Calculated properties

Within HSEsol, SrLaPt2P2 in P-3m1 is found to have a calculated energy gap of 0.0 eV.